DFT results

| Compound | System | Method | Remark | Result |
|---|---|---|---|---|
| α-Al2O3(0001), chlorinated, with terminal Cl and bridging OH coverages of 5.1 and 5.1 nm⁻² | reaction O-H* + ZrCl4 → O-ZrCl3* + HCl (first ligand exchange), 1.37 nm² cell | HSE06-D3(BJ)//r2SCAN+rVV10 | r2SCAN+rVV10 missed its lab check on barriers; includes a rearrangement after desorption | overall barrier Eb (biggest climb from any state to a downstream state, up to and including desorption) 1.89 eV |
| outward F diffusion at W(110) | the most weakly bound atom of an adsorbed layer of 10.5 F atoms/nm² (6 per cell), with the others left on the surface, from its most stable site up to 2.15 Å deep to that on the surface | BEEF-vdW on rescaled rev-vdW-DF2 geometries | not checked against measurements; the saddle leads to a state with another adatom moved | overall activation energy (no ZPE) 0.10 eV |
| hydroxylated m-HfO2(-111), OH_t = 2.3 nm⁻² and OH_br = 2.3 nm⁻² (t = terminal, br = bridging) | reaction O-H* + Sn(NMe2)4 → O-Sn(NMe2)3* + HNMe2 (first ligand exchange), 1.31 nm² cell | rev-vdW-DF2//r2SCAN+rVV10 | r2SCAN+rVV10 missed its lab check on barriers; the path ends above the lowest product, and the step's own rise may be far lower | max(Ej − Ei) over all states i and later states j of the reaction path, including the desorbed state 0.59 eV |
| α-cristobalite SiO2(101) with a single-silanol density of 4.9 nm⁻² | reaction O-Si(OEt)3* + O → O-Si(OEt)2(OCHMe)* + OH (hydrogen abstraction by a radical; following O-H* + Si(OEt)4 → O-Si(OEt)3* + EtOH; the grafted Si is bonded to one O of the surface), 1.63 nm² cell | rev-vdW-DF2//r2SCAN+rVV10 | not checked against measurements; no saddle was found | overall barrier Eb (biggest climb from any state to a downstream state, up to and including desorption) 0.22 eV |
| inward diffusion of N at the Rh(100) surface | the most weakly bound atom of an adsorbed layer of 5.2 N atoms/nm² (3 per cell), with the others left on the surface, from its most stable site up to 2.15 Å deep to that 2.15 to 4.3 Å deep | rev-vdW-DF2 | not checked against measurements | overall activation energy (no ZPE) 1.91 eV; zero-point energy (ZPE) contribution to the activation barrier -0.03 eV; frequency prefactor evaluated at 300 °C 8.3e+12 s⁻¹ |